{"formula": "otherwise H-covered Si(110)", "case": "gain peak (mostly the symmetric B-H stretch of BH2 bonded to Si) in the infrared difference spectrum (after less before, reacting groups only, field normal to the surface, 20 cm-1 line width) of the step BH3(g) → BH2* + H* (at two bonded surface atoms (bare Si and bare Si)), 1.3 nm² cell", "xc": "r²SCAN+rVV10", "remark": "not checked against measurements; this method's intensities are noisy on Si and Ge, and weak ones by twofold or more; the product may have lower forms", "increase in infrared intensity per cell (equivalent single line of the same height) [km/mol]": 35}
{"formula": "hydroxylated (101) face of α-cristobalite SiO₂ with 4.9 OH nm⁻² present as single silanols", "case": "gain peak (mostly the O-H stretch of OH bonded to Si; the lower in wavenumber of 2 such) in the infrared difference spectrum (after less before, reacting groups only, field normal to the surface, 20 cm-1 line width) of the step O-H* + SiH2I2 → O-SiH2I* + HI, 1.6 nm² per periodic cell", "xc": "r²SCAN+rVV10", "remark": "not checked against measurements; the product may have lower forms", "increase in infrared intensity per cell (equivalent single line of the same height) [km/mol]": 110}